Calculated properties

| Formula | Space group | Case | Theory | Remark | Principal ²⁷Al hyperfine value (smallest in size) [MHz] | Principal ²⁷Al hyperfine value (middle in size) [MHz] | Principal ²⁷Al hyperfine value (largest in size) [MHz] |
|---|---|---|---|---|---|---|---|
| wurtzite AlN | P6_3mc | Sr_Al, charge 0, spin 1/2, about Cs symmetry, nucleus: Al with 4 N at 1.85 to 1.90 Å, 1.9 Å from the atom with the most spin, mean of 2 alike | HSE06 | the isotropic part lacks core polarization | -24.6 | -26.3 | -26.9 |